Computed values

According to HSE03, La2PdCu3 [Pmm2, orthorhombic] has a calculated band gap of 0.00 eV.